Simulation summary

compound	symmetry	system	functional	remark	result
Al3Ga3Sc2N8	Pm	neutral Al_Ga center (site 1 of 3), 32-atom supercell, elemental reference states	HSE06	doubtful: it includes the strain energy of another functional's geometry	formation energy E_f -1.78 eV
NiFe3Mn8As4	P-43m	-	WC	doubtful	net magnetic moment μ 0.75 μ_B/atom